crystal; symmetry; system; theory; result
CoCrFeO6Sc; R3; sheared by +2.25% between the [1-100] and [0001] axes; PBEsol; "mean distance to the nearest neighbour 1.936 Å; shortest distance from Fe to its first shell of neighbours 1.954 Å; longest distance from Fe to its first shell of neighbours 2.134 Å"
ordered Tl2CTe0.5Se0.25S0.25; R3m; +2% biaxial strain in (11-20), no Poisson relaxation; PBEsol; "mean distance to the nearest neighbour 2.419 Å; shortest distance from S to its first shell of neighbours 2.663 Å; longest distance from S to its first shell of neighbours 2.888 Å"
24R-silicon carbide; R3m; +1% biaxial strain in (0001), no Poisson relaxation; PBEsol; "mean distance to the nearest neighbour 1.895 Å; shortest distance from Si to its first shell of neighbours 1.893 Å; longest distance from Si to its first shell of neighbours 1.903 Å"
La2ScTl9; P-3m1; on the lattice of La2ScIn9; PBEsol; "mean distance to the nearest neighbour 3.205 Å; mean distance from the Tl site to its 12 nearest neighbours 3.272 Å"
Fe2MnNi5Pt4; Pmm2; +3% [100] uniaxial strain, lateral dimensions fixed; PBEsol; "mean distance to the nearest neighbour 2.553 Å; shortest distance from Ni to its first shell of neighbours 2.440 Å; longest distance from Ni to its first shell of neighbours 2.751 Å"
B3N4Sc; P-6m2; same cell size and shape as AlB3N4; rVV10; "mean distance to the nearest neighbour 1.567 Å; mean distance from the Sc site to its 3 nearest neighbours 1.567 Å"
ordered Ge0.625Si0.375; P3m1; +1.5% biaxial strain in (0001), no Poisson relaxation; PBE; "mean distance to the nearest neighbour 2.441 Å; shortest distance from Si to its first shell of neighbours 2.424 Å; longest distance from Si to its first shell of neighbours 2.462 Å"
FeMnNi6; P4/mmm; +1.5% biaxial strain in (001), no Poisson relaxation; PBE; "mean distance to the nearest neighbour 2.522 Å; shortest distance from Ni to its first shell of neighbours 2.511 Å; longest distance from Ni to its first shell of neighbours 2.557 Å"
HfZr3O8; I-42m; +2.25% biaxial strain in the (001) plane, other dimensions held; PBE; mean distance to the nearest neighbour 2.094 Å
GeO7Sc2Si; Cm; same cell size and shape as Y2GeSiO7; PBEsol; "mean distance to the nearest neighbour 1.798 Å; mean distance from the Sc site to its 6 nearest neighbours 2.223 Å"
As4Mo2TaW; Pmm2; same cell size and shape as TaWMo2P4; r²SCAN; "mean distance to the nearest neighbour 2.468 Å; mean distance from the As site to its 6 nearest neighbours 2.475 Å"
HgK2O2; I4/mmm; -3% biaxial strain in (110), no Poisson relaxation; PBEsol; "mean distance to the nearest neighbour 2.174 Å; shortest distance from K to its first shell of neighbours 2.513 Å; longest distance from K to its first shell of neighbours 2.760 Å"